Simulation summary

Compound  Method  Shortest interatomic distance across the interface [angstrom]  Interface dipole [eV]
hexagonal lanthanum (0001) on top of Ca$_{3}$BiN (110)  r2SCAN+rVV10  2.35  2.26
titanium disilicide (021) (Cmcm) on top of lanthanum hafnate (110)  r2SCAN+rVV10  1.69  2.21
Pm-3m ScAl3(100) on P63/mmc InSe(0001)  r2SCAN+rVV10  2.42  -1.14
TiTc (110) on top of gallium antimonide (110)  r2SCAN+rVV10  2.50  0.35
titanium ditelluride (0001) on top of aluminum phosphide (110)  r2SCAN+rVV10  3.41  -0.05
sodium (100) on top of magnesium oxide (100)  r2SCAN+rVV10  2.56  0.81
molybdenum phosphide (10-11) on top of chromium nitride (100)  r2SCAN+rVV10  2.09  0.78
calcium (111) on top of magnesium silicon arsenide (110)  r2SCAN+rVV10  2.87  -0.63